Calculated properties

| Compound | Space group | Functional | Result |
|---|---|---|---|
| SnPbGeCl6 | P4_2nm | r2SCAN+rVV10 | energy above hull 90 meV/atom; cohesive energy 3.18 eV/atom; density 3.77 g/cm³; formation energy with spin-orbit coupling -1.086 eV/atom |
| ZnCuCa2 | Amm2 | DFT-r2SCAN | field gradient Vzz (Cu) -2.85 ×10²¹ V/m²; field gradient's asymmetry (Cu) 0.82; quadrupole coupling size (Cu) 15.2 MHz; highest NQR line (Cu) 8.39 MHz; field gradient Vzz (Zn) 3.60 ×10²¹ V/m²; field gradient's asymmetry (Zn) 0.83 |
| Th2Ce2Te7 | Cm | r2SCAN+rVV10 | spin polarisation at Fermi level 10 % |
| La2PSe | R-3m | r2SCAN+rVV10 | field gradient Vzz (La) 0.19 ×10²¹ V/m²; field gradient's asymmetry (La) 0.00; quadrupole coupling size (La) 0.969 MHz; highest NQR line (La) 0.208 MHz; field gradient Vzz (P) 0.45 ×10²¹ V/m²; field gradient's asymmetry (P) 0.00 |
| Ti4Co8Ga3Ge | R-3m | DFT-r2SCAN | computed band gap 0.0 eV |
| Sn2MnNaCl8 | P2/m | r2SCAN+U+rVV10 | computed band gap with spin-orbit coupling 0.00 eV |
| BaPd2PtIn4 | R-3m | DFT-r2SCAN | interband ε2 (0.5 eV) 46; interband ε2 (0.75 eV) 40; interband ε2 (1 eV) 29; interband ε2 (1.25 eV) 21; interband ε2 (1.5 eV) 19; interband ε2 (2 eV) 9.9 |
| PbCsPSe4 | Pnma | r2SCAN+rVV10 shifted to the HSE06 gap | computed onset above band gap 0.27 eV; onset of direct absorption at 10 per μm 3.20 eV; direct absorption at 589 nm 0.00 per μm; efficiency of an ideal solar cell 0.5 μm thick by direct absorption 9.3 % |
| HfTi3C2Sb2 | P3m1 | DFT-r2SCAN | wavelength (dip in reflectance) 460 nm; reflectance (dip in reflectance) 40 % |
| WPb2F8 | P-1 | r2SCAN+U+rVV10 | sizes of spin moments (with spin-orbit coupling, W) 0.89 μB |
| La2Ag2GeSi | P-6m2 | DFT-HSE06 | computed band gap 0.0 eV |
| CoTl3Na3O8 | R-3m | r2SCAN shifted to the HSE06 gap | refractive index at long wavelengths 2.20; electronic permittivity 4.83; refractive index at 589 nm 2.35; birefringence at long wavelengths 0.289; birefringence at 589 nm 0.364; onset of direct absorption at 1 per μm 2.54 eV |